We ran RPA@r2SCAN on D022 TaNi₃ (I4/mmm) and found that its formation energy per atom is -0.3 eV/atom.
When Cs2SnCl2I2 (I4/mmm) is calculated with DFT-PBEsol, the formation energy per atom is -1.5 eV/atom.
We ran DFT-r2SCAN on trigonal La₃GeS₂ (P3̄m1) and found that its formation energy per atom is -2.0 eV/atom.
We ran RPA@r2SCAN on trigonal TaNb₂HfC₄ (P3m1) and found that its formation energy per atom is -0.2 eV/atom.
When monoclinic Sc₄SnO₈ (C2/m) is calculated with MACE-MPA-0 (machine-learned potential), the formation energy per atom is -3.2 eV/atom.
When tetragonal Ti₃NbPdPt (I4/mmm) is calculated with optB88-vdW (remark: doubtful: it includes the strain energy of another functional's geometry), the formation energy per atom is -0.5 eV/atom.
When orthorhombic Ir₃Ga₂B (Pmm2) is calculated with r2SCAN-L, the formation energy per atom is -0.3 eV/atom.
When monoclinic NbTaAl₆ (C2/m) is calculated with MS-B86bl (remark: doubtful: it includes the strain energy of another functional's geometry), the formation energy per atom is -0.4 eV/atom.
We ran DFT-r2SCAN on tetragonal Cs₃Ag₂Cl (P4/mmm) and found that its formation energy per atom is -0.7 eV/atom.
We ran DFT-r2SCAN on Lu3ZrO (Pm-3m) and found that its formation energy per atom is -1.2 eV/atom.
We ran PET-MAD-S 1.6 (machine-learned potential) on MgCuGaSe3 (Cm) and found that its formation energy per atom is -0.8 eV/atom.
When tetragonal Al₂CTe (I4̄2d) is calculated with DFT-PBEsol, the formation energy per atom is -0.2 eV/atom.
When BaAuCd3 (I4mm) is calculated with MS0, the formation energy per atom is -0.4 eV/atom.
We ran PET-MAD-S 1.6 (machine-learned potential) on Fr2K3Cl5 (C2/m) and found that its formation energy per atom is -2.2 eV/atom.
We ran optB86b-vdW on orthorhombic Ca₂ScO₃ (Immm) and found that its formation energy per atom is -3.2 eV/atom.
When monoclinic Li₄Ba₂Ca₂SbAs₃ (Cm) is calculated with SCAN+rVV10 (remark: doubtful: it includes the strain energy of another functional's geometry), the formation energy per atom is -1.1 eV/atom.
We ran DFT-PBEsol on cubic Mg₃SnO (Pm3̄m) and found that its formation energy per atom is -1.1 eV/atom.
We ran DFT-r2SCAN on tetragonal MgPt₂In (P4/mmm) and found that its formation energy per atom is -0.7 eV/atom.
When rhombohedral RbZn₄P₂Bi (R3̄m) is calculated with r2SCAN+SOC (remark: doubtful: it includes the strain energy of another functional's geometry), the formation energy per atom is -0.2 eV/atom.
When LuZnAsO (R-3m) is calculated with DFT-PBEsol, the formation energy per atom is -1.8 eV/atom.
When NaGaSe2 (R-3m) is calculated with DFT-r2SCAN, the formation energy per atom is -0.9 eV/atom.
When tetragonal Rb₂SeCl₄I₂ (I4/mmm) is calculated with DFT-PBEsol, the formation energy per atom is -1.1 eV/atom.
When rhombohedral BaGa₂PbO₆ (R3̄) is calculated with DFT-PBEsol, the formation energy per atom is -1.8 eV/atom.
We ran PET-OMAD-S (machine-learned potential) on tetragonal Al₂SbBi (I4̄2d) and found that its formation energy per atom is 0.0 eV/atom.
When triclinic InGaAl₂AsPSb₂ (P1) is calculated with DFT-r2SCAN, the formation energy per atom is -0.3 eV/atom.
We ran SevenNet-0 (machine-learned potential) on orthorhombic Hf₂TiRu₃Fe₃Pb₃ (Imm2) and found that its formation energy per atom is -0.1 eV/atom.
When trigonal Zr₃S₄Te₂ (P3̄m1) is calculated with rVV10, the formation energy per atom is -1.4 eV/atom.
When trigonal Cr₇Al₂ (P3̄m1) is calculated with DFT-r2SCAN, the formation energy per atom is 0.2 eV/atom.
We ran r2SCAN+D3(BJ)-ATM+SOC on rhombohedral GaAl₂B₂As₅ (R3m) (remark: doubtful: it includes the strain energy of another functional's geometry) and found that its formation energy per atom is -0.1 eV/atom.
When cubic TiIrCuAl (F4̄3m) is calculated with MACE-MPA-0 (machine-learned potential), the formation energy per atom is -0.6 eV/atom.
We ran rVV10 on monoclinic Ti₂TeSe₅ (Pm) and found that its formation energy per atom is -0.7 eV/atom.
When trigonal YAgSeS (P3m1) (SL with (m, n) = (1, 1)) is calculated with RPA@r2SCAN, the formation energy per atom is -1.5 eV/atom.